Relaxed structures from a DFT study of an adlayer of MoCp on Si-terminated Mo5Si3(110)

They can include metastable forms and reference structures, such as a clean host or a free molecule. Learned potentials proposed many of the starting structures, and made any amorphous part.

A slab (C40H40Mo58Si40), relaxed in rev-vdW-DF2 with the first 35 atoms held:
178
Lattice="14.0363 0 0 -6.6495 11.9353 0 0 0 27.5" pbc="T T F"
Si 1.071 0.597 6
Si 3.213 1.79 6
Si 5.356 2.984 6
Si 7.498 4.177 6
Si 9.64 5.371 6
Si -2.254 6.564 6
Si -0.111 7.758 6
Si 2.031 8.951 6
Si 4.173 10.145 6
Si 6.316 11.339 6
Mo 5.286 0.589 7.01
Mo 10.893 0.604 7.01
Mo 1.141 2.991 7.01
Mo 9.571 2.977 7.01
Mo -0.181 5.364 7.01
Mo 5.425 5.378 7.01
Mo -4.326 7.765 7.01
Mo 4.104 7.751 7.01
Mo -5.648 10.138 7.01
Mo -0.042 10.152 7.01
Si 8.089 0.597 7.129
Si -1.662 2.984 7.129
Si 2.622 5.371 7.129
Si 6.907 7.758 7.129
Si -2.845 10.145 7.129
Mo 2.634 0.311 8.058
Mo -0.491 0.882 8.058
Mo 6.918 2.699 8.058
Mo 3.793 3.269 8.058
Mo -2.833 5.086 8.058
Mo 8.078 5.656 8.058
Mo 1.451 7.473 8.058
Mo -1.674 8.043 8.058
Mo 5.736 9.86 8.058
Mo 2.611 10.43 8.058
Mo 9.145 1.178 9.412
Si 4.837 1.394 9.385
Si 1.615 2.168 9.374
Mo 11.31 2.394 9.389
Mo -0.598 3.567 9.399
Si 9.107 3.784 9.362
Si 5.883 4.581 9.386
Mo 1.56 4.785 9.384
Mo 3.674 5.96 9.406
Si -0.629 6.173 9.391
Si -3.876 6.957 9.387
Mo 5.839 7.168 9.366
Mo 7.974 8.333 9.435
Si 3.642 8.57 9.37
Si 0.41 9.337 9.385
Si -6.08 10.948 9.398
Si 4.692 11.741 9.397
Mo 0.387 11.934 9.408
Mo -3.898 9.56 9.467
Mo -1.794 10.731 9.453
Mo 3.803 3.302 10.746
Mo 11.203 5.064 10.744
Mo 5.758 9.861 10.735
Mo 2.628 0.287 10.793
Mo 13.541 0.878 10.756
Mo 6.907 2.685 10.775
Mo 8.107 5.644 10.754
Mo 1.452 7.493 10.777
Mo -1.688 8.05 10.786
Mo 2.627 10.439 10.777
Mo 5.263 0.599 11.746
Mo 9.587 2.922 11.671
Mo 1.07 3.038 11.656
Si 12.323 3.013 11.722
Mo 4.081 7.691 11.667
Si 6.787 7.711 11.693
Mo -0.021 10.202 11.728
Si 8.047 0.628 11.78
Mo 10.86 0.652 11.809
Si 2.605 5.328 11.753
Mo 5.487 5.348 11.763
Mo -0.138 5.412 11.765
Mo 9.706 7.721 11.795
Mo -5.613 10.098 11.849
Si -2.791 10.139 11.89
Si 3.146 1.944 12.76
Si 9.687 5.246 12.831
Si -2.227 6.477 12.82
Si 4.296 9.987 12.806
Si 6.4 11.25 12.822
Si 1.012 0.783 12.948
Si 5.347 2.995 12.911
Si 7.59 4.029 12.865
Si -0.161 7.874 12.866
Si 2.063 8.932 12.975
C 8.217 8.84 13.623
H -4.95 10.604 13.563
H -0.493 4.378 13.729
H 4.739 5.968 13.712
Mo 7.694 6.503 13.664
Mo 2.299 11.296 13.699
Mo 12.879 1.742 13.763
Mo 1.929 6.569 13.793
Mo -3.578 11.672 13.78
H -3.722 8.213 14.017
H 6.673 1.212 14.224
H 6.046 8.957 14.205
C 9.257 8.129 14.291
C 7.037 8.567 14.422
H 3.027 3.901 14.497
H 10.925 3.863 14.524
C 4.05 5.901 14.647
Mo 4.778 11.644 14.59
C -0.863 3.868 14.722
Mo 6.035 4.719 14.717
Mo -0.632 6.156 14.682
C 7.36 0.58 14.784
H -0.362 10.558 14.801
C 11.824 3.393 14.918
C 3.032 4.914 14.898
C 0.499 11.141 15.113
H 9.071 1.955 15.178
H 4.122 8.073 15.17
C 8.623 0.975 15.3
C 3.645 7.109 15.282
C 0.01 2.946 15.392
H 1.093 2.981 15.372
H -2.566 8.333 15.366
C 8.753 7.464 15.464
C 7.381 7.815 15.572
C 4.267 0.303 15.72
H 5.258 0.715 15.683
C 3.05 1.038 15.716
H 2.968 2.119 15.704
C 1.979 0.099 15.796
H 0.923 0.326 15.804
C 11.877 2.274 15.8
C 2.106 5.473 15.833
C 1.645 10.671 15.814
C -2.696 10.858 15.834
H 10.717 5.756 15.874
C -1.985 7.577 15.868
H -1.972 10.062 15.93
C -4.107 10.73 15.881
C 2.573 11.761 15.913
C 2.49 6.841 16.049
H -4.673 9.812 15.995
C -0.782 2.018 16.104
H 5.25 8.893 16.148
H 6.369 1.986 16.184
H 8.523 3.6 16.179
C -2.406 6.248 16.191
H 9.349 6.976 16.224
H 1.822 9.678 16.21
H 11.028 1.815 16.302
H 6.726 11.063 16.294
C 6.354 3.043 16.387
C 7.499 3.887 16.4
H 1.371 4.902 16.386
H 6.725 7.609 16.407
C -0.688 7.773 16.431
H -0.11 8.691 16.392
H 3.461 11.756 16.564
H 1.995 7.566 16.684
C 5.733 10.979 16.747
H -0.414 1.272 16.796
C 5.235 3.811 16.789
C 5.029 9.73 16.784
H 4.215 3.453 16.887
C 7.091 5.165 16.852
C -1.37 5.644 16.947
C 5.688 5.137 17.051
H 7.757 5.982 17.088
C -0.335 6.59 17.125
H -1.371 4.625 17.329
H 5.071 5.97 17.383
H 0.566 6.426 17.705
C 4.16 9.725 17.878
C 5.287 11.714 17.909
H 12.271 0.762 18.232
H 3.483 8.919 18.16
C 4.327 10.951 18.574
H 3.779 11.26 19.464

A slab (C40H40Mo58Si40), relaxed in rev-vdW-DF2 with the first 35 atoms held:
178
Lattice="14.0363 0 0 -6.6495 11.9353 0 0 0 27.5" pbc="T T F"
Si 1.071 0.597 6
Si 3.213 1.79 6
Si 5.356 2.984 6
Si 7.498 4.177 6
Si 9.64 5.371 6
Si -2.254 6.564 6
Si -0.111 7.758 6
Si 2.031 8.951 6
Si 4.173 10.145 6
Si 6.316 11.339 6
Mo 5.286 0.589 7.01
Mo 10.893 0.604 7.01
Mo 1.141 2.991 7.01
Mo 9.571 2.977 7.01
Mo -0.181 5.364 7.01
Mo 5.425 5.378 7.01
Mo -4.326 7.765 7.01
Mo 4.104 7.751 7.01
Mo -5.648 10.138 7.01
Mo -0.042 10.152 7.01
Si 8.089 0.597 7.129
Si -1.662 2.984 7.129
Si 2.622 5.371 7.129
Si 6.907 7.758 7.129
Si -2.845 10.145 7.129
Mo 2.634 0.311 8.058
Mo -0.491 0.882 8.058
Mo 6.918 2.699 8.058
Mo 3.793 3.269 8.058
Mo -2.833 5.086 8.058
Mo 8.078 5.656 8.058
Mo 1.451 7.473 8.058
Mo -1.674 8.043 8.058
Mo 5.736 9.86 8.058
Mo 2.611 10.43 8.058
Mo 9.143 1.178 9.412
Si 4.835 1.393 9.385
Si 1.613 2.168 9.375
Mo 11.309 2.393 9.389
Mo -0.599 3.566 9.399
Si 9.105 3.783 9.363
Si 5.881 4.58 9.385
Mo 1.558 4.784 9.383
Mo 3.672 5.959 9.406
Si -0.63 6.172 9.392
Si 10.159 6.956 9.387
Mo 5.838 7.168 9.366
Mo 7.973 8.334 9.435
Si 3.641 8.569 9.37
Si 0.409 9.336 9.385
Si -6.081 10.948 9.399
Si 4.69 11.741 9.397
Mo 0.385 11.934 9.408
Mo -3.9 9.56 9.468
Mo -1.796 10.731 9.453
Mo 3.8 3.3 10.746
Mo 11.199 5.064 10.744
Mo 5.753 9.86 10.735
Mo 2.624 0.286 10.794
Mo 13.537 0.877 10.756
Mo 6.905 2.685 10.775
Mo 8.104 5.644 10.754
Mo 1.449 7.49 10.777
Mo -1.691 8.049 10.786
Mo 2.624 10.438 10.776
Mo 5.259 0.597 11.746
Mo 9.583 2.921 11.672
Mo 1.066 3.037 11.657
Si 12.32 3.013 11.721
Mo 4.079 7.688 11.668
Si 6.785 7.712 11.693
Mo -0.024 10.199 11.728
Si 8.043 0.627 11.781
Mo 10.853 0.651 11.809
Si 2.602 5.325 11.752
Mo 5.484 5.347 11.762
Mo -0.143 5.41 11.765
Mo 9.704 7.722 11.795
Mo -5.621 10.098 11.851
Si -2.794 10.14 11.892
Si 3.142 1.941 12.76
Si 9.681 5.248 12.83
Si -2.232 6.477 12.819
Si 4.29 9.984 12.806
Si 6.391 11.25 12.824
Si 1.003 0.785 12.948
Si 5.344 2.992 12.911
Si 7.586 4.028 12.865
Si -0.165 7.871 12.865
Si 2.06 8.924 12.973
C 8.201 8.84 13.624
H -4.957 10.601 13.563
H -0.506 4.374 13.733
H 4.724 5.944 13.71
Mo 7.685 6.502 13.665
Mo 2.287 11.287 13.698
Mo 12.865 1.741 13.764
Mo 1.922 6.562 13.791
Mo -3.589 11.672 13.784
H -3.736 8.215 14.013
H 6.642 1.182 14.23
H 6.031 8.954 14.211
C 9.243 8.131 14.289
C 7.023 8.565 14.425
H 3.005 3.888 14.503
H 10.908 3.865 14.515
Mo 4.764 11.642 14.59
C -0.882 3.865 14.726
Mo 6.028 4.715 14.717
C 4.038 5.881 14.651
Mo -0.642 6.154 14.682
C 7.335 0.553 14.787
H -0.376 10.524 14.799
C 11.804 3.393 14.914
C 3.014 4.901 14.902
C 0.483 11.111 15.11
H 9.035 1.938 15.187
H 4.122 8.054 15.163
C 8.594 0.954 15.306
C 3.639 7.094 15.28
C -0.014 2.941 15.401
H 1.069 2.974 15.39
H -2.576 8.333 15.352
C 8.743 7.465 15.464
C 7.37 7.813 15.574
C 4.248 0.295 15.733
H 5.245 0.696 15.707
C 3.04 1.045 15.717
H 2.972 2.126 15.701
C 1.958 0.119 15.792
H 0.905 0.358 15.794
C 11.849 2.272 15.794
C 2.089 5.469 15.833
C 1.633 10.646 15.809
C -2.733 10.854 15.849
H 10.706 5.757 15.87
C -1.997 7.578 15.86
C -4.146 10.743 15.885
C 2.553 11.743 15.914
C 2.48 6.836 16.045
H -4.723 9.832 15.998
H -2.018 10.051 15.957
C -0.812 2.013 16.107
H 6.358 1.981 16.181
H 8.515 3.59 16.177
C -2.418 6.25 16.186
H 9.342 6.981 16.224
H 5.229 8.875 16.164
H 1.817 9.653 16.201
H 10.996 1.812 16.288
H 6.7 11.052 16.302
C 6.345 3.037 16.387
C 7.493 3.878 16.398
H 1.351 4.903 16.387
H 6.716 7.606 16.411
C -0.701 7.777 16.426
H -0.123 8.696 16.385
H 3.439 11.742 16.567
H 1.988 7.565 16.678
H -0.45 1.267 16.802
C 5.229 3.807 16.79
C 7.088 5.158 16.85
C 5.008 9.713 16.799
C 5.706 10.967 16.752
H 4.209 3.452 16.889
C -1.382 5.649 16.947
C 5.685 5.132 17.052
H 7.755 5.973 17.085
C -0.349 6.596 17.123
H -1.385 4.632 17.332
H 5.071 5.966 17.385
H 0.552 6.435 17.705
C 4.142 9.71 17.893
C 5.258 11.704 17.913
H 12.237 0.755 18.231
H 3.47 8.9 18.18
C 4.304 10.94 18.583
H 3.757 11.25 19.472

A slab (C40H40Mo58Si40), relaxed in rev-vdW-DF2 with the first 35 atoms held:
178
Lattice="14.0363 0 0 -6.6495 11.9353 0 0 0 27.5" pbc="T T F"
Si 1.071 0.597 6
Si 3.213 1.79 6
Si 5.356 2.984 6
Si 7.498 4.177 6
Si 9.64 5.371 6
Si -2.254 6.564 6
Si -0.111 7.758 6
Si 2.031 8.951 6
Si 4.173 10.145 6
Si 6.316 11.339 6
Mo 5.286 0.589 7.01
Mo 10.893 0.604 7.01
Mo 1.141 2.991 7.01
Mo 9.571 2.977 7.01
Mo -0.181 5.364 7.01
Mo 5.425 5.378 7.01
Mo -4.326 7.765 7.01
Mo 4.104 7.751 7.01
Mo -5.648 10.138 7.01
Mo -0.042 10.152 7.01
Si 8.089 0.597 7.129
Si -1.662 2.984 7.129
Si 2.622 5.371 7.129
Si 6.907 7.758 7.129
Si -2.845 10.145 7.129
Mo 2.634 0.311 8.058
Mo -0.491 0.882 8.058
Mo 6.918 2.699 8.058
Mo 3.793 3.269 8.058
Mo -2.833 5.086 8.058
Mo 8.078 5.656 8.058
Mo 1.451 7.473 8.058
Mo -1.674 8.043 8.058
Mo 5.736 9.86 8.058
Mo 2.611 10.43 8.058
Mo 7.036 0.003 9.4
Mo 9.149 1.181 9.405
Si 4.835 1.395 9.384
Si 1.617 2.166 9.376
Mo 11.313 2.398 9.391
Mo -0.595 3.567 9.398
Si 9.108 3.782 9.364
Si 5.884 4.582 9.387
Mo 1.562 4.782 9.391
Mo 3.673 5.959 9.41
Si -0.629 6.168 9.395
Si 10.16 6.954 9.39
Mo 5.84 7.165 9.365
Mo 7.973 8.332 9.432
Si 3.65 8.571 9.367
Si 0.413 9.341 9.376
Mo -1.796 10.732 9.448
Si -6.079 10.942 9.408
Si 4.698 11.741 9.395
Mo -3.9 9.557 9.472
Mo 3.803 3.306 10.748
Mo 5.765 9.857 10.74
Mo 2.627 0.276 10.794
Mo 13.543 0.877 10.755
Mo 6.908 2.688 10.775
Mo 11.206 5.069 10.752
Mo 8.115 5.636 10.756
Mo 1.453 7.496 10.767
Mo -1.685 8.058 10.773
Mo 2.634 10.443 10.764
Mo 5.26 0.603 11.739
Mo 9.603 2.935 11.681
Mo 1.076 3.04 11.658
Si 12.345 3.027 11.726
Mo 4.071 7.697 11.667
Si 6.782 7.692 11.689
Mo -0.02 10.198 11.705
Si 8.062 0.635 11.752
Mo 10.869 0.671 11.796
Si 2.601 5.337 11.773
Mo 5.48 5.344 11.764
Mo -0.13 5.418 11.781
Mo 9.678 7.728 11.795
Mo -5.605 10.075 11.884
Si -2.786 10.133 11.893
Si 3.145 1.945 12.757
Si -2.244 6.535 12.799
Si -0.15 7.878 12.85
Si 4.287 10.009 12.795
Si 6.393 11.252 12.821
Si 1.016 0.769 12.94
Si 5.354 2.99 12.921
Si 7.582 4.041 12.852
Si 9.705 5.245 12.861
Si 2.059 8.953 12.961
H -4.921 10.572 13.582
H -1.05 4.474 13.733
H 4.752 6.012 13.717
Mo 7.683 6.48 13.674
C 8.216 8.792 13.674
Mo 2.29 11.325 13.684
Mo 12.897 1.74 13.767
Mo 1.94 6.606 13.81
Mo -3.568 11.673 13.779
H 5.986 8.918 14.036
H 6.161 0.481 14.148
H -3.791 8.125 14.303
C 6.947 8.515 14.336
H 3.061 3.947 14.513
C 9.173 8.103 14.483
Mo 4.745 11.693 14.578
C 7.049 0.208 14.713
H 8.264 2.092 14.695
C -1.079 3.88 14.73
Mo 6.013 4.71 14.728
C 4.073 5.95 14.661
Mo -0.662 6.192 14.671
H 1.08 3.368 14.907
C 3.054 4.962 14.909
C 8.152 1.056 15.005
H 10.754 3.494 14.972
H 0.061 9.975 15.075
C 0.059 3.133 15.178
C 11.779 3.189 15.183
H 4.202 8.102 15.243
H -2.206 8.655 15.21
C 0.669 10.855 15.248
C 3.68 7.153 15.318
C 7.146 7.77 15.524
H 4.971 1.286 15.617
C 8.532 7.454 15.591
C 4.134 0.613 15.708
C 2.772 1.012 15.72
H 2.411 2.034 15.694
H -3.42 6.228 15.674
C 9.087 0.296 15.773
C -1.806 7.813 15.764
C -2.464 11.136 15.834
H -5.752 11.72 15.809
C -4.672 11.771 15.802
C 2.134 5.518 15.853
H -1.565 10.545 15.922
C -3.795 10.654 15.897
C 1.909 10.904 15.941
C -0.393 2.066 15.988
C 12.211 2.066 15.962
H -4.106 9.626 16.042
H 6.534 1.991 16.126
C -2.465 6.569 16.054
C 2.523 6.881 16.082
H 7.199 10.146 16.126
H 4.573 9.674 16.172
H 9.929 0.707 16.326
H 8.521 3.786 16.289
H 6.388 7.595 16.277
C 6.404 3.035 16.36
H 1.394 4.947 16.4
H 9.04 6.951 16.406
C -0.534 7.786 16.421
C 7.466 3.978 16.472
H 0.187 8.593 16.451
H 2.371 10.094 16.497
H 0.201 1.379 16.574
H 11.622 1.427 16.627
C 5.195 3.677 16.732
H 2.038 7.592 16.744
C 5.055 10.531 16.656
H 4.21 3.222 16.757
C 6.489 10.621 16.793
C -1.592 5.801 16.867
C 6.912 5.189 16.957
C 5.512 5.018 17.079
C -0.421 6.555 17.111
H -1.785 4.798 17.238
H 7.465 6.069 17.252
H 4.804 5.778 17.403
H 0.411 6.243 17.734
C 4.505 11.153 17.845
C 6.782 11.332 17.952
H 3.453 11.213 18.116
H -6.258 11.587 18.311
C 5.554 11.656 18.602
H 12.106 0.269 19.538

A slab (C40H40Mo58Si40), relaxed in rev-vdW-DF2 with the first 35 atoms held:
178
Lattice="14.0363 0 0 -6.6495 11.9353 0 0 0 27.5" pbc="T T F"
Si 1.071 0.597 6
Si 3.213 1.79 6
Si 5.356 2.984 6
Si 7.498 4.177 6
Si 9.64 5.371 6
Si -2.254 6.564 6
Si -0.111 7.758 6
Si 2.031 8.951 6
Si 4.173 10.145 6
Si 6.316 11.339 6
Mo 5.286 0.589 7.01
Mo 10.893 0.604 7.01
Mo 1.141 2.991 7.01
Mo 9.571 2.977 7.01
Mo -0.181 5.364 7.01
Mo 5.425 5.378 7.01
Mo -4.326 7.765 7.01
Mo 4.104 7.751 7.01
Mo -5.648 10.138 7.01
Mo -0.042 10.152 7.01
Si 8.089 0.597 7.129
Si -1.662 2.984 7.129
Si 2.622 5.371 7.129
Si 6.907 7.758 7.129
Si -2.845 10.145 7.129
Mo 2.634 0.311 8.058
Mo -0.491 0.882 8.058
Mo 6.918 2.699 8.058
Mo 3.793 3.269 8.058
Mo -2.833 5.086 8.058
Mo 8.078 5.656 8.058
Mo 1.451 7.473 8.058
Mo -1.674 8.043 8.058
Mo 5.736 9.86 8.058
Mo 2.611 10.43 8.058
Mo 7.03 0.003 9.417
Mo 9.159 1.179 9.361
Si 4.84 1.379 9.415
Si 1.609 2.152 9.371
Mo 11.314 2.4 9.398
Mo -0.593 3.571 9.393
Si 9.103 3.773 9.355
Si 5.882 4.572 9.383
Mo 1.56 4.776 9.393
Mo 3.679 5.961 9.4
Si -0.626 6.163 9.417
Si 10.158 6.954 9.388
Mo 5.845 7.158 9.364
Mo 7.967 8.342 9.415
Si 3.669 8.567 9.358
Si 0.413 9.345 9.388
Si -6.088 10.93 9.414
Si 4.687 11.725 9.378
Mo -3.902 9.559 9.488
Mo -1.792 10.731 9.494
Mo 13.523 0.873 10.734
Mo 3.808 3.282 10.738
Mo 8.131 5.624 10.74
Mo 2.606 10.37 10.742
Mo 2.645 0.275 10.815
Mo 6.898 2.683 10.783
Mo -2.828 5.075 10.751
Mo 1.461 7.467 10.754
Mo -1.68 8.06 10.76
Mo 5.751 9.866 10.785
Mo 10.88 0.559 11.737
Si 8.194 0.664 11.671
Si -1.625 2.953 11.729
Mo 9.629 2.973 11.657
Mo 1.094 3.08 11.652
Si 2.629 5.327 11.731
Mo 4.083 7.695 11.661
Si 6.805 7.697 11.676
Mo 5.471 5.365 11.751
Mo 9.643 7.732 11.777
Mo 0.018 10.194 11.784
Mo 5.333 0.58 11.923
Mo -0.165 5.333 11.866
Si -2.858 10.117 11.922
Mo 8.331 10.087 11.921
Si 0.979 0.805 12.758
Si 3.095 1.955 12.757
Si 7.562 4.086 12.809
Si -2.304 6.625 12.792
Si -0.121 7.824 12.788
Si 4.219 10.049 12.809
Si 5.33 2.991 12.897
Si 6.309 11.377 12.919
Si 9.686 5.289 12.977
Si 2.094 8.866 12.984
H 4.627 0.033 13.578
H 11.172 1.478 13.647
H -4.968 10.475 13.586
C 6.561 0.09 13.702
Mo -2.271 4.189 13.744
H 4.512 5.556 13.673
Mo 7.621 6.471 13.686
C 8.047 8.806 13.712
Mo 2.154 11.259 13.67
Mo 1.925 6.515 13.758
Mo -3.733 11.69 13.874
H 7.633 2.045 14.016
H 5.813 8.788 14.016
C 7.47 1.025 14.345
C 6.789 8.447 14.348
H -3.933 8.28 14.37
H -0.601 9.963 14.363
C 9.035 8.176 14.536
C 0.003 10.851 14.518
H 2.631 3.759 14.648
Mo -0.721 6.335 14.627
C 11.404 2.041 14.654
H -0.396 2.11 14.687
Mo 5.951 4.632 14.713
C 3.903 5.618 14.679
Mo 4.566 11.725 14.718
H -2.097 8.921 14.837
H 9.379 2.895 14.935
C -1.337 2.537 15.018
C 2.774 4.784 14.986
H 4.307 7.762 15.11
C 10.433 2.946 15.167
C 3.664 6.902 15.251
C 8.032 0.462 15.52
C 7.016 7.683 15.53
C -1.71 8.171 15.522
C 8.422 7.486 15.629
C 0.918 11.054 15.604
C 1.867 0.724 15.734
H 1.053 1.435 15.65
H 3.652 2.062 15.69
C 3.246 1.063 15.776
H -3.424 6.745 15.773
H -5.797 10.664 15.839
C -1.522 3.653 15.882
C 1.915 5.515 15.855
H 0.41 8.799 15.879
C -4.885 11.246 15.863
C 11.096 3.907 15.967
C 2.477 6.834 16.017
C -3.578 10.714 16.034
C -2.658 11.793 15.962
H 5.747 1.834 16.099
H 8.16 2.997 16.145
C -2.441 7.07 16.071
C -0.415 8.152 16.125
H 6.594 9.851 16.058
H -1.581 11.713 16.07
H -3.344 9.678 16.242
H 8.624 0.992 16.254
C 7.222 3.485 16.349
H 6.273 7.43 16.276
C 5.797 10.518 16.341
C 5.943 2.864 16.369
H 1.099 5.077 16.418
H 4.007 9.158 16.375
H 1.123 10.364 16.414
H -0.738 4.101 16.48
H 10.594 4.679 16.541
H 8.94 7.031 16.465
C 4.433 10.145 16.512
H 2.088 7.644 16.625
H 13.486 0.533 16.677
C 5.924 11.887 16.685
C 5.01 3.826 16.812
C 7.082 4.826 16.794
H 3.941 3.685 16.936
H 7.895 5.515 16.97
C -1.612 6.415 17.007
C -0.367 7.077 17.038
C 3.73 11.278 16.991
C 11.287 0.425 17.064
C 5.704 5.049 17.051
H 2.697 11.296 17.307
H 11.048 1.44 17.372
H 5.246 5.965 17.417
H -1.879 5.562 17.622
H 0.468 6.805 17.675

A slab (C40H40Mo58Si40), relaxed in rev-vdW-DF2 with the first 35 atoms held:
178
Lattice="14.0363 0 0 -6.6495 11.9353 0 0 0 27.5" pbc="T T F"
Si 1.071 0.597 6
Si 3.213 1.79 6
Si 5.356 2.984 6
Si 7.498 4.177 6
Si 9.64 5.371 6
Si -2.254 6.564 6
Si -0.111 7.758 6
Si 2.031 8.951 6
Si 4.173 10.145 6
Si 6.316 11.339 6
Mo 5.286 0.589 7.01
Mo 10.893 0.604 7.01
Mo 1.141 2.991 7.01
Mo 9.571 2.977 7.01
Mo -0.181 5.364 7.01
Mo 5.425 5.378 7.01
Mo -4.326 7.765 7.01
Mo 4.104 7.751 7.01
Mo -5.648 10.138 7.01
Mo -0.042 10.152 7.01
Si 8.089 0.597 7.129
Si -1.662 2.984 7.129
Si 2.622 5.371 7.129
Si 6.907 7.758 7.129
Si -2.845 10.145 7.129
Mo 2.634 0.311 8.058
Mo -0.491 0.882 8.058
Mo 6.918 2.699 8.058
Mo 3.793 3.269 8.058
Mo -2.833 5.086 8.058
Mo 8.078 5.656 8.058
Mo 1.451 7.473 8.058
Mo -1.674 8.043 8.058
Mo 5.736 9.86 8.058
Mo 2.611 10.43 8.058
Mo 7.033 0.002 9.4
Mo 9.147 1.18 9.405
Si 4.833 1.395 9.384
Si 1.615 2.165 9.377
Mo 11.311 2.397 9.39
Mo -0.597 3.566 9.397
Si 9.106 3.781 9.364
Si 5.882 4.581 9.387
Mo 1.561 4.781 9.39
Mo 3.671 5.959 9.41
Si -0.631 6.167 9.394
Si 10.158 6.954 9.39
Mo 5.838 7.165 9.365
Mo 7.97 8.332 9.432
Si 3.649 8.57 9.368
Si 0.411 9.34 9.375
Mo -1.799 10.732 9.449
Si -6.081 10.941 9.409
Si 4.696 11.741 9.394
Mo -3.902 9.557 9.473
Mo 3.799 3.304 10.749
Mo 5.76 9.856 10.741
Mo 2.623 0.274 10.795
Mo 13.538 0.876 10.756
Mo 6.905 2.687 10.775
Mo 11.202 5.068 10.751
Mo 8.111 5.634 10.755
Mo 1.45 7.494 10.766
Mo -1.689 8.058 10.772
Mo 2.629 10.442 10.764
Mo 5.255 0.601 11.74
Mo 9.598 2.935 11.681
Mo 1.071 3.038 11.658
Si 12.34 3.026 11.724
Mo 4.068 7.695 11.668
Si 6.779 7.691 11.688
Mo -0.024 10.196 11.704
Si 8.057 0.634 11.751
Mo 10.862 0.668 11.795
Si 2.597 5.335 11.772
Mo 5.475 5.343 11.764
Mo -0.135 5.415 11.781
Mo 9.673 7.727 11.794
Si -2.791 10.132 11.895
Mo 8.422 10.073 11.886
Si 3.139 1.942 12.758
Si -2.251 6.534 12.796
Si -0.155 7.875 12.847
Si 4.278 10.009 12.794
Si 6.384 11.252 12.823
Si 1.008 0.768 12.941
Si 5.347 2.988 12.92
Si 7.576 4.037 12.854
Si 9.698 5.245 12.859
Si 2.054 8.947 12.959
H -4.925 10.563 13.583
H -1.05 4.471 13.733
H 4.734 5.998 13.721
Mo 7.673 6.476 13.674
C 8.196 8.79 13.676
Mo 2.275 11.318 13.683
Mo 12.886 1.74 13.765
Mo 1.929 6.601 13.81
Mo -3.579 11.67 13.783
H 5.964 8.905 14.031
H 6.146 0.489 14.143
H -3.811 8.129 14.309
C 6.927 8.507 14.334
H 3.039 3.938 14.513
C 9.153 8.103 14.487
Mo 4.729 11.697 14.576
C 7.03 0.205 14.707
H 8.257 2.08 14.71
C -1.093 3.88 14.733
Mo 6.003 4.704 14.729
C 4.056 5.937 14.665
Mo -0.674 6.191 14.669
H 1.062 3.357 14.931
C 3.034 4.952 14.911
C 8.137 1.043 15.013
H 10.737 3.5 14.951
H 0.024 9.972 15.05
C 0.038 3.126 15.192
C 11.758 3.191 15.172
H 4.19 8.089 15.249
H -2.211 8.662 15.193
C 0.639 10.845 15.234
C 3.666 7.142 15.322
C 7.125 7.762 15.522
H 4.952 1.282 15.629
C 8.512 7.452 15.594
C 4.113 0.611 15.716
C 2.751 1.012 15.721
H 2.392 2.034 15.692
H -3.439 6.242 15.655
C 9.062 0.27 15.779
C -1.819 7.82 15.751
C -2.487 11.134 15.846
H -5.774 11.722 15.802
C -4.694 11.771 15.8
C 2.114 5.511 15.853
H -1.589 10.543 15.942
C -3.818 10.653 15.902
C 1.875 10.881 15.933
C -0.427 2.06 15.995
C 12.178 2.065 15.953
C -2.485 6.58 16.04
H -4.13 9.626 16.047
H 6.519 1.984 16.126
C 2.506 6.873 16.084
H 4.549 9.666 16.146
H 7.176 10.142 16.1
H 9.903 0.669 16.342
H 8.507 3.777 16.294
H 6.366 7.585 16.274
C 6.389 3.028 16.361
H 1.371 4.943 16.399
H 9.02 6.952 16.41
C -0.55 7.788 16.416
H 0.174 8.592 16.448
C 7.451 3.97 16.475
H 2.331 10.063 16.483
H 0.158 1.369 16.586
H 11.578 1.427 16.61
C 5.033 10.515 16.641
C 5.18 3.67 16.73
H 2.021 7.584 16.745
H 4.195 3.216 16.754
C 6.467 10.606 16.775
C -1.62 5.809 16.86
C 6.897 5.181 16.959
C 5.497 5.01 17.079
C -0.447 6.558 17.108
H -1.82 4.807 17.23
H 7.449 6.06 17.254
H 4.789 5.77 17.403
H 0.381 6.243 17.736
C 4.485 11.121 17.839
C 6.761 11.304 17.942
H 3.433 11.175 18.113
H -6.278 11.557 18.302
C 5.535 11.617 18.599
H 12.088 0.217 19.543
